DFT results

NbGaF6 [R-3] / GGA-PBEsol / second-order elastic constant C$_{33}$ 5.16 GPa / second-order elastic constant C$_{44}$ 0.69 GPa / polycrystalline Poisson's ratio ν (Hill average) 0.274 / polycrystalline longitudinal sound velocity 1.143 km/s / aggregate shear-wave velocity V$_S$ 0.638 km/s / Debye temperature from elastic wave velocities 75.12 K
Fe$_4$Co$_5$ [I4/mmm], on the lattice of Fe4Pd5 / GGA-PBEsol / magnetization M 2.2 Bohr magnetons per atom
CaAuAl [P4/nmm] / GGA-PBEsol / calculated band gap 0.0 eV
Rb2TeO4 [I-42m] / GGA-PBEsol / Voigt–Reuss–Hill shear modulus 2.99 GPa / modulus of elasticity (Hill average) 8.44 GPa / second-order elastic constant C$_{11}$ 25.02 GPa / second-order elastic constant C$_{12}$ 16.12 GPa / second-order elastic constant C$_{13}$ 13.76 GPa
MgHgS2 [R-3m] / GGA-PBEsol (remark: doubtful) / electron band mass 0.27 mₑ
CaNbNO$_2$ [P4mm] / GGA-PBEsol / static relative permittivity 23
NaMgSb [F-43m] / MACE-MPA-0 (machine-learned potential) / incompressibility 41 GPa
TiSnS$_3$Se [C2/m] / r²SCAN / mean Ti-site bond distance (CN = 6) 2.497 Å